DFT results

Mo₃Si (trimolybdenum silicide) (space group Pm3̄n), S trapped at a vacancy of Si, S adjacent to 12 Mo
functional: r²SCAN
remark: not checked against measurements
binding energy Eb between the vacancy and the S interstitial (zero-point vibrations omitted, positive if binding is favourable): 6.86 eV
ZPE-corrected binding energy of interstitial sulfur to the vacancy (positive for attraction): 6.90 eV